| Compound | Space group | Case | Functional | Remark | Result |
|---|---|---|---|---|---|
| bulk solid phase of GaF₃ | R-3c | etch reaction GaF3(s) + HCl(g) → GaF2Cl(g) + HF(g) | r2SCAN+rVV10 | - | overall reaction energy per atom removed 2.51 eV |
| monoclinic ordered Ga₀.₁₂₅Al₀.₈₇₅N | Cm | Sb_Al center, ordered alloy, 4-fold N-coordinated 4b site, mean host bond length 1.89 Å, pure-element chemical potentials | rev-vdW-DF2 with HSE06 band edges | an unsure finite-size correction; not checked against measurements | formation energy with Fermi level in mid gap 6.36 eV; most stable charge with Fermi level in mid gap 2 e |
| aqueous conversion of [Pb(C6H5O7)(H2O)2]⁻ (roughly square pyramidal, singlet, ligand bound by 1 alcohol OH and 2 carboxyl O, protonated at coordinated alcohol O) to [Pb(C6H5O7)(H2O)]⁻ (seesaw, singlet, ligand bound by 1 alcohol OH and 2 carboxyl O, protonated at coordinated alcohol O) | - | balanced by liquid water; ligand, in any protonation state: citrate | r2SCAN-D4/SMD//B3LYP-D4 with no outer waters | not checked against measurements | standard Gibbs energy change at 25 °C -1.3 kJ/mol |
| gaseous CF3COF | - | name: trifluoroacetyl fluoride | r2SCAN-D4//ωB97X-D3(BJ) | not checked against measurements | anion vertical detachment energy 1.90 eV |
| gas-phase reaction CH3 → CH2 + H | - | - | PBE0-D3(BJ) | - | reaction enthalpy at 298 K 453.9 kJ/mol; reaction entropy at 298 K and 1 bar 115 J/(mol K) |
| hydroxylated monoclinic ZrO2(-111), with 4.5 bridging OH per nm² | - | C atom (bonded to 2 H, C and S) of intact adsorbed EtSH, coverage 0.75 per nm² | PBEsol ΔSCF on r2SCAN+rVV10 geometries | its lab check passed, but had no case like this; at best metastable, as a reacted form is lower | core-level C 1s binding energy (from the vacuum level of the adsorbate-free surface, calibrated to one measured line) 290.38 eV |
| amorphous InGaZnO4 (cooled at 3 K/ps) | - | Zn atom (neighbours O at 2.00, 2.03, 2.05 and 2.23 Å; H at 1.79 Å; nearest metal In at 2.93 Å; 1.79 Å from the defect) at interstitial H (charge -1; as H on metal; nearest metals Zn at 1.8 Å, In at 1.9 Å, Zn at 2.5 Å, In at 3.4 Å and Zn at 3.5 Å) | LAK on r2SCAN geometries | such values missed their lab check; a learned potential made the glass; usually not the lowest form at this charge; includes a lasting rearrangement of the glass | quadrupole coupling C_Q of ⁶⁷Zn 27.3 MHz; field-gradient asymmetry η 0.31 |
| a single Ru adatom on Co(0001) with Mg in a quarter of its top layer | - | - | r2SCAN+rVV10 | not checked against measurements; the added element's arrangement is assumed | hopping diffusion barrier in the easiest direction 1.278 eV; barrier for exchange with a surface atom 1.449 eV |
| surface reaction CH₂C(O)CHC(O)O_ads → CH₂C(O)CHCO_ads + O_ads on single-crystal Cu(111) | - | - | rev-vdW-DF2 | not checked against measurements | reaction energy (each species adsorbed separately) 1.04 eV |
| the gas-phase ion-pair formation e⁻ + Mg(SH) → Mg⁺ + SH⁻ + e⁻ | - | - | ωB97M-V//ωB97X-D3(BJ) | not checked against measurements | thermochemical threshold energy at 0 K 7.25 eV |
| amorphous Ta2O5 with 4.7 OH per nm² | - | reaction HfI4 → HfI3* + I*, 1.27 nm² cell | optB88-vdW//r2SCAN+rVV10 | r2SCAN+rVV10 missed its lab check on barriers; a lower path may exist; includes a surface proton's move; one patch of a glass that a learned potential made; the saddle covers only part of the step; the slab has a lower form | activation barrier (from the adsorbed state) 0.92 eV |
| Rh(C₂H₅)F₂(ads) on RhAl(110) with Al/Rh termination | - | - | rev-vdW-DF2 | - | net Bader charge on the adsorbate -1.15 e; work function change on adsorption (one adsorbate per 1.01 nm²) -0.34 eV; highest harmonic wavenumber of the adsorbate 3018 cm-1 |
| alpha-germanium telluride | R3m | Mnᵢ center | r2SCAN+rVV10 with HSE06 band edges | a lower state may be missing; spin-orbit coupling matters here, and is left out; less sure for a partly filled d or f shell; this method missed its lab check | transition level above valence band (+2/+1) 0.35 eV; transition level below conduction band (+2/+1) 0.37 eV |
| tetragonal titanium trialuminide | I4/mmm | v_Al⁰ center, rich conditions defined by equilibrium with the elemental solids or by vacancy formation energies falling to zero, other intermetallic or compound phases disregarded | PBEsol on r2SCAN geometries | not checked against measurements | formation energy (Ti-rich) 2.02 eV; formation energy (Al-rich) 2.55 eV |
| scandium-doped wurtzite AlN (41.7% of cation sites) with dopants only in alternate basal planes | - | single-domain configuration, supercell of Al₂₈Sc₂₀N₄₈, σ_ij = 0 for all components | r2SCAN | - | elastic constant C11 293 GPa; elastic constant C12 128 GPa; elastic constant C13 130 GPa; elastic constant C33 221 GPa; elastic constant C44 81 GPa |
| wurtzite Al0.67Sc0.33N with La on 8.33% of the cation sites | - | (0001) film at 0% biaxial strain, one quasi-random Al28Sc16La4N48 cell, lowest unconstrained path found for polarization reversal in 48 formula units | PBEsol | not checked against measurements | switching barrier 58.2 meV per formula unit |